We ran DFT-PBEsol on Fe diffusion along the coincidence interface of Cu(111) with β-Si3N4(0001) (matched at 9:1 surface cells, rotated by 0°, Si3N4 strained by -0.3% and -0.3%) (remark: the same calculation in r2SCAN missed its lab check; an idealized interface) and found that its activation energy for migration of the Fe–vacancy pair on Cu sites along [-101] is 1.31 eV and its activation energy for migration of the Fe–vacancy pair on Cu sites along [1-21] is 1.31 eV.